Relaxed structures from a DFT study of H on N's site in YAl3N4 (Cm)

They can include metastable forms and reference structures, such as a clean host or a free molecule. Learned potentials proposed many of the starting structures, and made any amorphous part.

A periodic cell (Al27HN35Y9), relaxed in r2SCAN with forces of up to 0.20 eV/Å left:
72
Lattice="0 -9.8123 0 9.1326 0 5.0285 -8.6343 -4.9061 5.0669" pbc="T T T"
Y 0.104 -9.813 0.089
N 0.068 -8.102 1.352
N 0.119 -4.909 1.352
N 0.067 -1.711 1.351
N 2.523 -9.811 1.468
Al 1.755 -8.133 2.103
Al 1.828 -4.907 2.087
Al 1.756 -1.677 2.102
Al -1.394 -8.152 2.462
Al -1.356 -4.906 2.476
Al -1.395 -1.661 2.461
N 4.738 -8.23 3.309
N 4.744 -1.58 3.302
N -1.206 -9.813 3.411
N 4.699 -4.906 3.406
N -1.278 -6.529 3.5
N -1.276 -3.282 3.498
N -4.63 -9.811 3.943
N -4.595 -13.053 3.97
N 1.279 -8.163 3.971
N -4.596 -6.569 3.971
N 1.263 -4.906 3.963
N 1.281 -1.649 3.97
Al 6.349 -8.207 4.382
Al 6.31 -4.907 4.441
Al 6.352 -1.606 4.378
Al -5.498 -11.442 4.48
Al 0.4 -9.813 4.457
Al -5.498 -8.182 4.48
Al 0.378 -6.545 4.477
Al 0.38 -3.268 4.475
Al -5.435 -4.905 4.558
Y -2.699 -9.814 5.005
Y 3.261 -8.172 4.985
Y 3.206 -4.907 5.042
Y 3.265 -1.642 4.98
Y -2.72 -6.406 5.208
Y -2.72 -3.409 5.203
N 3.349 -9.815 6.33
N -2.56 -11.467 6.357
N -2.559 -8.163 6.356
N 3.394 -6.558 6.364
H -1.957 -4.91 6.418
N 3.393 -3.255 6.362
N -5.837 -11.446 6.528
N 0.106 -9.813 6.503
N -5.838 -8.178 6.527
N 6.014 -8.188 6.455
N 0.177 -6.573 6.522
N 6.035 -4.906 6.486
N 0.176 -3.238 6.521
N 6.013 -1.626 6.456
Al -0.847 -11.435 7.115
Al 5.052 -9.813 7.095
Al -0.846 -8.191 7.115
Al 5.09 -6.549 7.132
Al 5.088 -3.262 7.131
Al -0.516 -4.906 7.207
Al -4.28 -4.902 7.304
Al -4.054 -11.446 7.472
Al 1.899 -9.813 7.476
Al -4.053 -8.179 7.471
Al 1.954 -6.567 7.512
Al 1.954 -3.244 7.511
N 2.027 -11.434 8.485
N 2.028 -8.191 8.484
N 2.024 -4.905 8.471
N -1.442 -11.444 8.969
N -1.44 -8.181 8.968
N -1.317 -4.905 8.958
Y 0.484 -11.426 10.061
Y 0.485 -8.202 10.063
